Computed values

We ran PBEsol on the cubic Ti₃Sb(111) surface [Pm3̄m] (d_slab = 9.5 Å) and found that its electronic density of states near the Fermi level (within about 0.2 eV) is 1.197 states/eV per atom. When a gallium-for-zinc substitution (GaZn) in orthorhombic SrCa₂ZnO₄ [Cmcm] (16.7% Ga doping) is calculated with r2SCAN, the cell length a is 3.400 Å, the b-axis length is 11.44 Å, the lattice parameter c is 11.70 Å, the average distance from the impurity site to the 4 nearest atoms is 1.888 Å and the volumetric strain based on volume per atom is 1.045 %.